We ran DFT (PBEsol) on Mn2PI (R-3m) (remark: not the ground state) and found that its atomic volume is 17.3 Å³/atom.
When NbSiC2 (P63mc) is calculated with DFT (PBEsol), the atomic volume is 12.1 Å³/atom.
We ran GFN1-xTB (tight binding) on SiGe (P3m1) (+2% uniaxial strain along [0001]) and found that its atomic volume is 23.3 Å³/atom.
When AlB5N6 (Amm2) (at 1 GPa) is calculated with GFN1-xTB (tight binding), the atomic volume is 10.0 Å³/atom.